compound	symmetry	theory	result
HoO₈RbS₂	P3̄, No. 147	DFT (r2SCAN)	hole effective mass in the ab plane 7.8 m0; mh* along c 18 m0
LuO₆OsSr₂	P2₁/c, No. 14	DFT (r2SCAN)	Os-site μ_spin magnitude (incl. SOC) 1.31 Bohr magnetons
Ag₂CsSbSe₄	I222, No. 23	r2SCAN+rVV10	a-axis electron effective mass 0.65 m0; electron effective mass along the c axis 0.69 m0; b-axis electron effective mass 0.87 m0
Co₂RuSc₄Sn	R3̄m, No. 166	DFT (r2SCAN)	Sc 3d orbital occupancy per atom 1.9; centroid of the occupied Sc 3d PDOS (EF = 0) -1.81 eV; Co 3d orbital occupancy per atom 7.8; centroid of the occupied Co 3d PDOS (EF = 0) -1.95 eV; Ru 4d orbital occupancy per atom 7.6; centroid of the occupied Ru 4d PDOS (EF = 0) -1.98 eV